Calculated properties

compound & symmetry & theory & bandwidth-efficiency product [GHz] & quantum efficiency at 980 nm [%] \\
\hline
Ba3Bi2O6 & I4/mmm & a photodiode's simulation (drift-diffusion, with HSE06's gap and carriers and r2SCAN's spectrum) & 0.00 & 0.00 \\